polar orthorhombic (Pca21) ZrO2 with Ca on 6.25% of the cation sites and Ta on 12.5% of the cation sites, stress-free, one quasi-random Zr26Ta4Ca2O64 cell by r2SCAN+rVV10 (remark: not checked against measurements) → Hill-averaged bulk modulus 203 GPa, polycrystalline shear modulus in the Hill approximation 100 GPa
Al/F co-substituted polar orthorhombic Hf0.5Zr0.5O2, Al at 6.25% of the cation sublattice and F at 3.12% of the anion sublattice, stress-free, one quasi-random Hf15Zr15Al2O62F2 cell by DFT (LDA) (remark: not checked against measurements) → Hill-averaged bulk modulus 217 GPa, polycrystalline shear modulus in the Hill approximation 106 GPa
monoclinic (P21/c) ZrO2 with La on 3.12% and Sc on 3.12% of cation sites and compensating vacancies on 1.56% of O sites, stress-free, one quasi-random Zr30LaScO63 cell by r2SCAN+rVV10 (remark: not checked against measurements) → Hill-averaged bulk modulus 162 GPa, polycrystalline shear modulus in the Hill approximation 88 GPa
Al/Cl co-substituted polar orthorhombic ZrO2, Al at 6.25% of the cation sublattice and Cl at 3.12% of the anion sublattice, stress-free, one quasi-random Zr30Al2O62Cl2 cell by DFT-PBEsol (remark: not checked against measurements; uncertain, as one strain is very soft) → Hill-averaged bulk modulus 176 GPa, polycrystalline shear modulus in the Hill approximation 88 GPa
Ge- and Ce-codoped o-Hf0.5Zr0.5O2 (Pca2₁), Ge at 3.12% and Ce at 3.12% of the cation sublattice, stress-free, one quasi-random Hf15Zr15GeCeO64 cell by DFT (r2SCAN) (remark: not checked against measurements) → Hill-averaged bulk modulus 203 GPa, polycrystalline shear modulus in the Hill approximation 103 GPa